Simulation summary

transition-state theory on r2SCAN+rVV10 with PBEsol's prefactor run on single Bi adatom at an A step (with a square microfacet) of Pd(111) (remark: this method missed its lab check on barriers; the slab's magnetism may be an artefact) finished: intralayer hop rate per path on the terrace, 25 °C = 2.3e+10 s⁻¹, intralayer hop rate per path on the terrace, 100 °C = 5.3e+10 s⁻¹
DD-r2SCAN run on diamond cubic Si, Ga-vacancy complex, most stable configuration of each charge state finished: (0/+) defect level above the top of the valence band = 0.24 eV, pressure coefficient of the (+1/0) charge transition level with respect to the valence band edge = -23 meV/GPa, pressure coefficient of the energy separation from the (+1/0) level up to the CBM = 6 meV/GPa
r2SCAN with semicore states run on gallium zinc oxide (amorphous, 5 Ga per 1 Zn), O atom (bonded to 2 Ga and 1 Zn at 1.84 to 1.94 Å), defect-free, melt-quenched sample 5 (remark: such values missed their lab check; a learned potential made the glass) finished: ¹⁷O quadrupole coupling C_Q (eQV_zz/h) = 5.64 MHz
r2SCAN+rVV10 run on bare zinc-blende ZnS(110), C atom (bonded to H and 2 C; one of 5 alike) of intact adsorbed aniline, coverage 0.82 per nm² finished: bonded C–H distance = 1.08 Å, length of the C–C bond = 1.39 Å, vertical offset Δz from the highest non-H atom of the pre-adsorption surface = 3.1 Å